DFT results

With PBEsol, we obtain for Mo-site Cr (Cr$_{\mathrm{Mo}}$) in hexagonal Mo1 P3 Ta1 W1 (No. 187) (1 in 6) an electronic DOS in a window of about ±0.4 eV centered on the Fermi energy of 0.433 states/eV per atom.
With HSE06, we obtain for the trigonal Cd1 Ge1 O6 Te1 (11$\bar{2}$0) surface (No. 149) (7.6 Å film) an ionisation energy of 8.35 eV.
With PBEsol, we obtain for a neutral La self-interstitial (La$_{\mathrm{i}}$) in tetragonal Ga3 In1 La2 Ni4 (No. 115) (30-atom cell, from the pure elements) an E$_{form}$ of 2.31 eV.
With r2SCAN, we obtain for the Hf$_2$AlN MAX phase (11$\bar{2}$0) surface (No. 194) (7.9 Å film) a work function Φ of 3.28 eV.
Calculations on the trigonal Ag1 Cu1 In2 Ni2 (11$\bar{2}$0) surface (No. 156) (8.7 Å film) with TM yield an electronic DOS in a window of about ±0.2 eV centered on the Fermi energy of 0.598 states/eV per atom.
With HSE06, we obtain for a neutral Si-site vacancy (V$_{\mathrm{Si}}$) in rhombohedral Mg2 Pd3 Si1 (No. 166) (24-atom cell) an electronic DOS in a window of about ±0.4 eV centered on the Fermi energy of 0.263 states/eV per atom.
With HSE06, we obtain for the tetragonal Cu1 La4 Mg1 (101) surface (No. 123) (10.6 Å film) a work function Φ of 2.80 eV.
With HSE06, we obtain for Se-site P (P$_{\mathrm{Se}}$) (site 2 of 2) in rhombohedral Pt3 Se4 (No. 166) (1 in 16) (remark: doubtful: it includes the strain energy of another functional's geometry) a substitutional energy of -0.19 eV.
Calculations on Si-site Pb (Pb$_{\mathrm{Si}}$) (4-fold site) in hexagonal Ba1 O9 Si4 (No. 188) (1 in 8) with evGW0@r2SCAN yield a calculated max. energy gap near E$_F$ of 5.046 eV and a calculated ε(lowest unoccupied) − ε(highest occupied) of 5.046 eV.
With SevenNet-0 (machine-learned potential), we obtain for tetragonal Mo8 Ta1 (No. 139) a mean atomic volume of 16.2 A^3/atom.
Calculations on tetragonal In1 La1 O1 (No. 129) with PBEsol (remark: doubtful) yield an electronic DOS in a window of about ±0.2 eV centered on the Fermi energy of 0.481 states/eV per atom.
With PET-MAD-S 1.6 (machine-learned potential), we obtain for orthorhombic Cu3 Sb1 Te4 (No. 31) a lowest q = 0 optical phonon frequency ν$_{opt}$ (minus sign if imaginary) of 31.14 cm-1.
Calculations on the cubic Al1 Li2 Pt1 (110) surface (No. 216) (8.5 Å film) with r2SCAN yield a work function Φ of 3.92 eV.
Calculations on the rhombohedral P4 Sn3 (11$\bar{2}$0) surface (No. 166) (8.2 Å film) with r2SCAN+D3(BJ)-ATM yield an E$_{vac}$ − E$_{CBM}$ of 4.75 eV.
With r2SCAN, we obtain for a neutral W-site vacancy (V$_{\mathrm{W}}$) (6-fold site) in trigonal Al1 C2 Ta2 W1 (No. 156) (48-atom cell) an electronic DOS in a window of about ±0.4 eV centered on the Fermi energy of 0.258 states/eV per atom.
Calculations on the tetragonal Ir3 Pt1 (100) surface (No. 139) (7.7 Å film) with LDA yield a work function Φ of 5.97 eV.
With r2SCAN+D3(BJ), we obtain for monoclinic Ge1 Se3 Sr1 (No. 12) a conduction-band effective mass of 0.26 m₀.
Calculations on a neutral Cu-site vacancy (V$_{\mathrm{Cu}}$) (next to 8 Al and 3 Co) in trigonal Al6 Co1 Cu2 Ru1 (No. 156) (30-atom cell, from the pure elements) with LDA (remark: doubtful: it includes the strain energy of another functional's geometry) yield an E$_{form}$ of 1.42 eV.
Calculations on S-site Bi (Bi$_{\mathrm{S}}$) in chalcopyrite silver indium sulfide (1 in 16) with mTASK yield a cell spin magnetic moment of 1 μB and a highest spin moment of any atom of 0.370 μB.
Calculations on tetragonal F2 H1 Tl1 (No. 140) with HSE06 yield a mean atomic volume of 16.2 A^3/atom.
Calculations on Au5Ag6Zn (Immm) with BEEF-vdW yield an electronic DOS in a window of about ±0.4 eV centered on the Fermi energy of 0.268 states/eV per atom.
With SCAN+rVV10, we obtain for the (100) surface of Ta2NbW2Mo4 (C2/m) (19.3 Å film) (remark: doubtful: it includes the strain energy of another functional's geometry) a surface energy of 3.72 J m⁻².
With PET-OMat-S (machine-learned potential), we obtain for orthorhombic Ge1 La1 N1 Ni2 (No. 63) a formation energy of -0.72 eV per atom.
With r2SCAN, we obtain for Au-site Pt (Pt$_{\mathrm{Au}}$) in hexagonal Au2 In3 Pd3 (No. 193) (1 in 8) a substitutional energy of -0.14 eV.
With PBEsol, we obtain for Mn-site vanadium in tetragonal Ga1 Ge1 Mn1 (No. 129) (1 in 8) an electronic DOS in a window of about ±0.4 eV centered on the Fermi energy of 0.493 states/eV per atom, a spin polarization near the Fermi level of -10.26 %, a cell spin magnetic moment of 15.26 μB and a highest spin moment of any atom of 2.135 μB.
With r2SCAN, we obtain for the tetragonal Mg4 Mn1 Pd5 (110) surface (No. 123) (4.3 Å film) (remark: not the ground state) a calculated energy gap of 0.00 eV.
With r2SCAN, we obtain for Cu4Au4In (Cm) (remark: doubtful: it includes the strain energy of another functional's geometry) an Au$_8$In–Cu$_8$In mixing energy (C2/m endmembers as reference) of -28.61 meV atom⁻¹.
Calculations on the orthorhombic Mo1 Si1 V2 (110) surface (No. 40) (5.8 Å film) with r2SCAN+D3(BJ) yield an electronic DOS in a window of about ±0.2 eV centered on the Fermi energy of 1.077 states/eV per atom.
With HSE06, we obtain for the (101) surface of V8Ru (I4/mmm) (11.2 Å film) a calculated energy gap of 0.00 eV.
Calculations on trigonal Pb2 S1 Sc6 (No. 164) with r2SCAN yield a formation energy of -0.73 eV per atom.
Calculations on W-site As (As$_{\mathrm{W}}$) in monoclinic zinc tungstate (1 in 4) with HSE06 yield a calculated max. energy gap near E$_F$ of 3.248 eV, a calculated ε(lowest unoccupied) − ε(highest occupied) of 0.303 eV, a cell spin magnetic moment of 1 μB and a highest spin moment of any atom of 0.282 μB.
With HSE06, we obtain for the (100) surface of YAg8 (I4/mmm) (8.8 Å film) (remark: doubtful) an electronic DOS in a window of about ±0.2 eV centered on the Fermi energy of 0.401 states/eV per atom.